Calculated properties

According to r²SCAN with the gap of HSE06, with independent particles, Zr2Ru3Sb2 (space group R3m, rhombohedral) (gap: HSE06, wavelength: 450, period: 100, width: 30, height: 150) has a film's refractive index n at 450 nm of 4.72 and a film's extinction coefficient k at 450 nm of 2.43.